DFT results

Compound; Symmetry; Case; Functional; Remark; Result
Mo2STe3; P-3m1; -3% biaxial strain in the (0001) plane, other dimensions held; r2SCAN+rVV10; -; "energy relative to the unstrained cell 26.20 meV/atom; mean in-plane stress, positive in tension -6.327 GPa"
Cu3P2; P-4m2; -; BEEF-vdW; -; formation energy 0.11 eV/atom
2H-NbSe2; -; -; DFT-LDA; without LO-TO splitting; highest zone-center phonon frequency 304 cm-1
Ni4PdPt3; I4/mmm; -; PET-OMat-S (machine-learned potential); -; "elastic constant C44 110.1 GPa; Poisson's ratio (Hill average) 0.325; longitudinal speed of sound in a polycrystal 4.629 km/s; transverse speed of sound in a polycrystal 2.355 km/s; elastic Debye temperature 331.9 K"
GaAl3BAs5; R3m; ε_biax = +1.5% in the (0001) plane; DD-r2SCANH+SOC; -; calculated band gap 0.75 eV
CoNi3Mn2; P2/m; -; GGA-PBEsol; not the ground state; formation energy 0.03 eV/atom
Y4Cu4O4SSe3; P4mm; -; GGA-PBEsol; doubtful; lattice thermal conductivity along the c axis at 300 K 0.802 W/(m K)
BaCu2Al; R-3m; -; HSE; -; lowest optical phonon at the zone centre (negative if imaginary) 53.97 cm⁻¹
ScIn2AlN4; Cmmm; -; r²SCAN; -; mean electron effective mass 0.18 m_e
Cu2CdGeS3Se; Cm; -; PET-OMat-S (machine-learned potential); -; volume 21.1 Å³/atom
Ti2HgBr4; C2/m; -; BEEF-vdW; -; bulk modulus 11 GPa
In2AlGaS4; C2; -; GGA-PBEsol; -; calculated band gap 1.02 eV
Na3Ag2AuC6; C2/m; -; optB86b-vdW; -; calculated band gap 1.01 eV
AgAl7; Cmmm; -; r²SCAN; -; volume 16.1 Å³/atom
MoSn2; I4/mcm; -; HSE; -; "elastic constant C33 289.1 GPa; elastic constant C44 89.07 GPa; Poisson's ratio (Hill average) 0.213; longitudinal speed of sound in a polycrystal 5.388 km/s; transverse speed of sound in a polycrystal 3.252 km/s; elastic Debye temperature 391.4 K"
In2ZrF6; C2/m; -; HISS; -; calculated band gap 3.60 eV